Calculated properties

## O$_3$(ads) on freestanding ML-WSe$_2$, molecular adsorption, coverage 0.66 nm⁻²
RPBE-D3//r²SCAN+rVV10 results
remark: not checked against measurements; the gap nearly closes, so it's sensitive to the cell and method
binding energy to the surface (negative if bound): -0.28 eV

## HNMe2 adsorbed on Si(100)-(2×1), with one Cl on each dimer atom, molecular adsorption, coverage 0.85 nm⁻²
rev-vdW-DF2//r²SCAN+rVV10 results
remark: not checked against measurements
binding energy to the surface (negative if bound): -0.24 eV

## MoF$_6$ adsorbate on a clean Cu$_2$O(111) substrate, molecular adsorption, coverage 0.81 nm⁻²
rev-vdW-DF2//r²SCAN+rVV10 results
remark: not checked against measurements; partly dissociated, with a bond stretched by over 18%; the gap nearly closes, so it's sensitive to the cell and method; distant slab atoms move, so it may depend on the cell's size; the surface is metastable, as it has a lower form
binding energy to the surface (negative if bound): -1.49 eV

## atomic F adsorbed on Al-terminated RuAl(100) precovered with 11.2 F per nm², surface cell area 1.07 nm²
r²SCAN+rVV10//rev-vdW-DF2 results
remark: the same calculation in rev-vdW-DF2 missed its lab check on clean surfaces; the surface itself rearranges; the layer rearranges into a higher form than its reference, and a lower one may exist
ΔE$_{ads}$ (negative for stable adsorption): -4.94 eV
adsorption energy penalty vs. the clean surface (positive = weaker binding): 0.78 eV

## SiMe3(OH) adsorbed on bare CoSi2(111), ending in a Si-Co-Si trilayer, molecular adsorption, coverage 0.91 nm⁻²
rev-vdW-DF2 results
remark: not checked against measurements
binding energy to the surface (negative if bound): -0.78 eV

## AlHCl$_2$_ads on rhodium (111)
RPBE//rev-vdW-DF2 results
remark: the same calculation in rev-vdW-DF2 missed its lab check
ΔE$_{ads}$ (negative for stable adsorption): -1.94 eV
formation energy relative to Al(s), HCl(g) and H$_2$(g): -3.56 eV

## imidazole adsorbed on amorphous HfO2 with 6.7 OH per nm², coverage 0.84 per nm², intact
ωB97M-V//r²SCAN+rVV10 results
remark: not checked against measurements; one small patch, and a learned potential made the glass
binding energy to the surface (negative if bound): -1.63 eV

## RuCp2 adsorbed on bare β-Si3N4(0001), molecular adsorption, coverage 0.67 nm⁻²
RPBE-D3//r²SCAN+rVV10 results
remark: not checked against measurements; partly dissociated, with a bond stretched by over 18%; the surface is metastable, as it has a lower form
binding energy to the surface (negative if bound): -2.21 eV

## CH2CCH2 adsorbed on Ir(211)
RPBE//rev-vdW-DF2 results
remark: the same calculation in rev-vdW-DF2 missed its lab check
ΔE$_{ads}$ (negative for stable adsorption): -2.08 eV
E$_f$ (vs. CH$_4$(g), H$_2$(g)): 2.76 eV

## H$_2$ adsorbate on hexagonal La$_2$O$_3$(0001) bearing 10.0 OH per nm² from hydroxylation, molecular adsorption, coverage 0.83 nm⁻²
HSE06-D3//r²SCAN+rVV10 results
remark: not checked against measurements; one of several forms of this termination; the surface is metastable, as it has a lower form
binding energy to the surface (negative if bound): -0.14 eV

## RuCp2 adsorbed on fluorinated β-Ga2O3(010), with 2.9 terminal F and 8.7 bridging F per nm², molecular adsorption, coverage 0.73 nm⁻²
rev-vdW-DF2//r²SCAN+rVV10 results
remark: not checked against measurements; the surface is metastable, as it has a lower form; a bond of the surface opens
binding energy to the surface (negative if bound): -1.32 eV

## SiO adsorption on Ni-terminated δ-Ni$_2$Si(100), axes ordered b < a < c
rev-vdW-DF2 results
remark: this method missed its lab check
ΔE$_{ads}$ (negative for stable adsorption): -2.47 eV
energy of formation from H$_2$O(g), SiH$_4$(g) and H$_2$(g): -1.16 eV

## ZrCl4 adsorbed on bare α-Al2O3(0001), coverage 0.73 per nm², intact
RPA+rSE@PBEsol//r²SCAN+rVV10 results
remark: not checked against measurements
binding energy to the surface (negative if bound): -4.37 eV

## C$_2$H$_4$ on an amorphous SiO$_2$ surface with an Si-CH$_3$ density of 4.1 nm⁻², molecular adsorption, coverage 0.69 nm⁻²
r²SCAN+rVV10 results
remark: not checked against measurements; one small patch, and a learned potential made the glass; at best metastable, as a reacted form is lower in r2SCAN+rVV10
binding energy to the surface (negative if bound): -0.32 eV

## CH$_3$Cl adsorbed on the Al/Rh-terminated RhAl(110) surface
RPBE//rev-vdW-DF2 results
remark: the same calculation in rev-vdW-DF2 missed its lab check
ΔE$_{ads}$ (negative for stable adsorption): 0.09 eV
energy of formation from CH$_4$(g), HCl(g) and H$_2$(g): 1.03 eV

## H$_2$* on Ni/Si-terminated NiSi(111) precovered with 5.2 H*/nm², surface cell area 1.16 nm²
rev-vdW-DF2 results
remark: this method missed its lab check on clean surfaces; the search may have missed a lower arrangement of the layer
ΔE$_{ads}$ (negative for stable adsorption): -0.08 eV

## Cu(acac)2 adsorbed on Al-terminated θ-CuAl2(001) precovered with 1.6 acac per nm², 1.83 nm² cell, acac: acetylacetonate
r²SCAN+rVV10//rev-vdW-DF2 results
remark: the same calculation in rev-vdW-DF2 missed its lab check on clean surfaces; the surface itself rearranges; the layer rearranges into a higher form than its reference, and a lower one may exist; it may split as it lands
ΔE$_{ads}$ (negative for stable adsorption): -4.18 eV

## GaMe3 adsorbed on bare Mo(110), molecular adsorption, coverage 0.89 nm⁻²
rev-vdW-DF2 results
remark: the same calculation in r2SCAN+rVV10 missed its lab check; at best metastable, as a reacted form is lower in r2SCAN+rVV10
binding energy to the surface (negative if bound): -1.66 eV

## MoO$_2$Cl$_2$(ads) on bare cubic-phase TaN(100), distorted, molecular adsorption, coverage 0.65 nm⁻²
vdW-DF2 results
remark: the same calculation in r2SCAN+rVV10 missed its lab check; the clean slab has a lower form in this method; the thin slab distorts; the surface is metastable, as it has a lower form
binding energy to the surface (negative if bound): -5.25 eV

## HCHO adsorbed on bare Ge(100), with buckled dimers (p(2×2)), coverage 0.78 per nm², intact
HSE06-D3//r²SCAN+rVV10 results
remark: the same calculation in r2SCAN+rVV10 missed its lab check
binding energy to the surface (negative if bound): -1.28 eV

## BF$_3$ on NH-covered TiN(111) (θ = 1 ML NH, next-layer N sites), molecular adsorption, coverage 1.08 nm⁻²
rev-vdW-DF2 results
remark: not checked against measurements; an idealized termination
binding energy to the surface (negative if bound): -0.72 eV

## AlMe3 adsorbed on bare Ni(100), molecular adsorption, coverage 1.04 nm⁻²
r²SCAN+rVV10 results
remark: this method missed its lab check; counts from the monomer, though the vapour can be largely dimers; at best metastable, as a reacted form is lower in r2SCAN+rVV10
binding energy to the surface (negative if bound): -2.17 eV

## CH$_2$CHCHO_ads on ruthenium (0001)
r²SCAN+rVV10//rev-vdW-DF2 results
remark: the same calculation in rev-vdW-DF2 missed its lab check
ΔE$_{ads}$ (negative for stable adsorption): -2.85 eV
energy of formation from CH$_4$(g), H$_2$O(g) and H$_2$(g): 2.31 eV

## C$_2$H$_6$ adsorbate on a clean InP(110) substrate, molecular adsorption, coverage 0.68 nm⁻²
ωB97M-V//r²SCAN+rVV10 results
remark: the same calculation in r2SCAN+rVV10 missed its lab check
binding energy to the surface (negative if bound): -0.35 eV